{"formula": "C6NbTa5", "sg": "P-3m1", "case": "neutral Ta_Nb, 48 atoms per supercell, pure elements as reference", "xc": "MACE-MPA-0 (machine-learned potential)", "formation energy [eV]": -0.16}
{"formula": "Hf3S5Te", "sg": "P31m", "case": "neutral V_S (site 1 of 2), 27 atoms per supercell, pure elements as reference", "xc": "SevenNet-l3i5 (machine-learned potential)", "remark": "doubtful: it includes the strain energy of another functional's geometry", "formation energy [eV]": 2.87}
{"formula": "Bi3SSbTe5", "sg": "Cm", "case": "neutral V_Te (site 5 of 5), 30 atoms per supercell, pure elements as reference", "xc": "rVV10", "formation energy [eV]": 1.72}
{"formula": "Br2I2Pt", "sg": "P-1", "case": "neutral V_I (site 1 of 2), 30 atoms per supercell, pure elements as reference", "xc": "BEEF-vdW", "remark": "doubtful: it includes the strain energy of another functional's geometry", "formation energy [eV]": 1.47}